Compound  Space group  System  Method  Median mean free path of heat-carrying phonons [nm]  Median group velocity vg of the heat carriers [km/s]  Median relaxation time of heat-carrying phonons [ps]
CrZr3S8  R-3m, rhombohedral  T = 600 K  r2SCAN+rVV10  30  3.0  8.6